Ca3AsBr3 in #221 by r2SCAN+rVV10 -> density ρ 3.54 g/cc, energy above the convex hull of competing phases -13 meV/atom, E_coh per atom 4.07 eV per atom
Pb2Ge5O12 in R-3 by r2SCAN+rVV10 -> rigidity modulus 26.3 GPa, modulus of elasticity in tension 67.5 GPa
BaRuO4 in P21 by r2SCAN meta-GGA -> spin polarisation of the current along its most favourable direction 0.0 %, max. AM spin splitting 0.00 eV, mean altermagnetic band splitting 0.000 eV, stabilization energy of the best altermagnetic state over the best non-altermagnetic state -10.9 meV per magnetic atom
BaSr3Nb2Mo2O12 in #81 by r2SCAN+U -> calculated energy band gap 1.6 eV
Ag2B3AsS8 in P-4 by HSE06 hybrid DFT -> calculated minimum direct band gap 1.94 eV
K3W2Cl9 in #146 by r2SCAN+U -> total magnetic moment per atom 0.4 μ_B/atom
HfPtGa in #186 by r2SCAN meta-GGA -> density ρ 13.16 g/cc, energy above the convex hull of competing phases 122 meV/atom, E_coh per atom 5.88 eV per atom, density of states at the Fermi energy 0.86 per eV per atom
RbCdSb in #194 by HSE06 hybrid DFT -> calculated energy band gap 0.8 eV
CaB4O7 in #31 by the Bethe-Salpeter equation (on r2SCAN's bands) -> lowest singlet exciton binding energy from the Bethe–Salpeter equation 1.397 eV, splitting between the lowest singlet and the lowest bright exciton 0.000 meV, offset above S_1 of the lowest singlet exciton that is not optically dark 0.000 meV, total oscillator strength of the first bright excitonic transition 0.27 per nm³, f_osc (first bright exciton, optimal polarization) 0.8 per nm³, singlet–triplet energy gap ΔE_ST 38.4 meV
Ag2Pd3O8 in #12 by r2SCAN meta-GGA (remark: the magnetic order is undecided) -> total magnetic moment per atom 0.0 μ_B/atom
Ba6Cr5SiO16 in R3 by r2SCAN meta-GGA -> density ρ 5.62 g/cc, energy above the convex hull of competing phases 25 meV/atom, E_coh per atom 5.65 eV per atom
Bi2S2BrCl in #25 by vdW-DF3-opt2 -> density ρ 5.68 g/cc, energy above the convex hull of competing phases 54 meV/atom
KNaB2S4 in #2 by r2SCAN meta-GGA -> total magnetic moment per atom 0.0 μ_B/atom
Li3SrGa8 in #191 by r2SCAN meta-GGA -> atomic volume 19 Å³ per atom
TlSrI3 in R3c by HSEsol -> calculated energy band gap 4.2 eV
Rb2GaB5O10·4H2O in #20 by r2SCAN meta-GGA -> enthalpy of formation -1.9 eV per atom
Si2HBr in #156 by optB86b-vdW -> exfoliation energy (E_exf) 16.5 meV/Å^2
LuBi2InO6 in #146 by r2SCAN+U -> total magnetic moment per atom 0.0 μ_B/atom
Ba2ThSnO6 in #148 by HSEsol -> total magnetic moment per atom 0.0 μ_B/atom
TaWB3 in #63 by GGA-PBE -> rigidity modulus 204 GPa, modulus of elasticity in tension 504 GPa
Ti2MnFe in #225 by r2SCAN meta-GGA -> enthalpy of formation -0.2 eV per atom
PbHgF4 in I41/amd by r2SCAN+rVV10 -> density ρ 8.69 g/cc, energy above the convex hull of competing phases 2 meV/atom, E_coh per atom 3.35 eV per atom
Hg3O2Cl2 in #2 by r2SCAN+rVV10 -> calculated minimum direct band gap 1.94 eV
Mg7Fe3O10 in #123 by r2SCAN+U -> maximum magnetic moment on an individual atom 3.43 Bohr magnetons, magnetization 0.00 T, min(E_non-FM) − E_FM -44 meV per magnetic atom